Calculated properties

formula, case, theory, remark, electric quadrupole coupling constant C_Q of the O-17 nucleus [MHz]
reduced-density amorphous InGaZnO4 (ρ = 5.53 g cm⁻³), "O atom (bonded to 2 In and 1 Ga; 2.72 Å from the defect) at an O vacancy holding two H (charge +2; as one H on metal and a hydroxyl; the missing O was bonded to 4 In; nearest metals In at 2.3 Å, In at 2.3 Å, In at 2.3 Å, In at 2.6 Å and Ga at 3.6 Å)", HSE06 on r2SCAN geometries, such values missed their lab check; a learned potential made the glass, 5.30